Simulation summary

We ran PET-OMat-S (machine-learned potential) on Ta3V3N4 (P4mm) and found that its B_0 is 292 GPa.
When ordered PtGe₀.₁₂₅Si₀.₈₇₅ (Pm) is calculated with DFT-PBE (remark: doubtful: it includes the strain energy of another functional's geometry), the ΔE_f is -0.6 eV per atom.
We ran PBE+D3(BJ) on ZnSiN₂ (zinc silicon nitride) (P-6m2) and found that its density of states within about 0.2 eV of the Fermi energy is 0.385 states/eV per atom.
When zinc-blende SnC (F-43m) is calculated with r²SCAN+rVV10, the volume is 16 Å^3/atom.
When Na₂MgZnAs₂ (P-4m2) is calculated with PET-MAD-S 1.6 (machine-learned potential) (remark: without LO-TO splitting), the highest-frequency Γ mode without LO–TO splitting is 312 cm-1.
We ran DFT (LDA) on Sr₂CaTi₃O₉ (Cmmm) (uniaxial strain ε = -1% along [010]) and found that its computed band gap E_g is 1.8 eV.
When a sheet of TiReS4 (-0.75% biaxial strain in its plane) is calculated with PBEsol+SOC, the density of states within about 0.2 eV of the Fermi energy is 0.336 states/eV per atom.
We ran PET-OMAD-S+D3(BJ) (machine-learned potential) on HfSnS₄ (P-3m1) (uniaxial strain ε = -0.8% along [11-20]) and found that its strain energy E_s is 0.511 meV/atom and its longitudinal stress in uniaxial tension (+) or compression (−) is -1.007 GPa.
When Co₃Pd₄Ni₃ (Cm) (uniaxial strain ε = -2.4% along [100]) is calculated with EAM (force field), the strain energy E_s is 1.855 meV/atom and the longitudinal stress in uniaxial tension (+) or compression (−) is -1.836 GPa.
We ran DFT-r2SCAN on layered LiRhO₂ and found that its elastic stiffness coefficient c33 is 172.0 GPa, its elastic stiffness coefficient c44 is 40.50 GPa, its ν (Hill average) is 0.314, its speed of sound (longitudinal, polycrystalline) is 5.807 km/s, its transverse elastic wave velocity in the polycrystal is 3.023 km/s and its Debye temperature from elastic constants is 477.2 K.
When VO2 (P21/c) is calculated with DFT-PBE, the density of states within about 0.4 eV of the Fermi energy is 0.414 states/eV per atom, the spin polarization near the Fermi level is 95.32 %, the shear modulus (VRH average) is 97.80 GPa, the VRH Young's modulus is 254.1 GPa, the ν (Hill average) is 0.299 and the speed of sound (longitudinal, polycrystalline) is 8.329 km/s.
When SiO₂ (silica) (C2/c) ((001) in-plane biaxial strain of -2.25%) is calculated with DFT-PBE, the strain energy E_s is 3.900 meV/atom and the average of the two in-plane principal stresses (tension taken as positive) is -1.618 GPa.